| Compound | Space group | System | Theory | Mean-field Curie temperature by linear response [K] | Curie-Weiss temperature by linear response [K] | Magnon bandwidth by linear response [meV] | Spin-wave stiffness by linear response [meV Å²] |
|---|---|---|---|---|---|---|---|
| L12 TiCo3 | Pm-3m | transition: Curie | r2SCAN linear response | 1032 | 1032 | 750 | 1143 |